Calculated properties

Au3FePd2 (space group P-1) was studied in r2SCAN, where its mean Bader basin volume (Fe) equals 11.0 Å³, its mean Bader basin volume (Pd) equals 15.6 Å³ and its mean Bader basin volume (Au) equals 17.7 Å³.

Within r2SCAN, Ir4Lu5Si10 (space group P4/mbm) is found to have a mean Bader basin volume (Lu) of 14.0 Å³, a mean Bader basin volume (Ir) of 24.1 Å³ and a mean Bader basin volume (Si) of 15.9 Å³.

tetragonal CsPb2Cl5 (space group I4/mcm) was studied in r²SCAN+rVV10, where its mean Bader basin volume (Cs) equals 35.8 Å³, its mean Bader basin volume (Pb) equals 22.7 Å³ and its mean Bader basin volume (Cl) equals 31.1 Å³.

O2Sn (space group Pbcn) was studied in r2SCAN, where its mean Bader basin volume (Sn) equals 9.9 Å³ and its mean Bader basin volume (O) equals 13.1 Å³.